Task: estimate the r2SCAN on r2SCAN+rVV10 geometries result for an isolated slab with 6 metal-atom layers built from bulk ferroelectric Pca21 HfO2 in the (001) orientation (polar axis c, with 1 × (3 O replaced by 2 N) on each face per 26 Å² cell, faces named by its polarization as cut) (remark: not checked against measurements; the film left that phase as it relaxed, and what it became depends on the search).
Answer: surface excess energy per unit area, averaged over the top and bottom surfaces and referenced to the crystal and free NH3 and H2O at 0 K 5.099 J/m^2, E_form referenced to monoclinic P21/c bulk and free molecular NH3 and H2O at 0 K 1451.5 meV per cation and vacuum level step across the film (positive-polarization side minus negative-polarization side) 1.39 eV

Q: What does LDA on r2SCAN+rVV10 geometries give for an isolated slab with 8 metal-atom layers built from bulk ferroelectric Pca21 Hf0.5Zr0.5O2 in the (011) orientation (c is the polar axis, cation planes alternate between Hf and Zr, equilibrium in-plane lattice, areas of the original cut, nothing adsorbed, face names follow the as-cut polarization) (remark: not checked against measurements; the film left that phase as it relaxed, and what it became depends on the search)?
A: The surface excess energy per unit area relative to the parent crystal, averaged over both sides is 1.156 J/m^2, the total energy relative to the bulk m-phase (P21/c) is 381.4 meV per cation and the vacuum level step across the film (positive-polarization side minus negative-polarization side) is 0.00 eV.

Task: estimate the PBEsol on r2SCAN+rVV10 geometries result for an isolated slab with 6 metal-atom layers built from bulk ferroelectric Pca21 ZrO2 in the (001) orientation (bare slab, polar direction along c, face labels follow the polarization of the bulk-truncated structure) (remark: not checked against measurements; the film left that phase as it relaxed, and what it became depends on the search).
Answer: surface excess energy per unit area relative to the parent crystal, averaged over both sides 1.563 J/m^2, total energy relative to the bulk m-phase (P21/c) 486.4 meV per cation and vacuum level step across the film (positive-polarization side minus negative-polarization side) 0.00 eV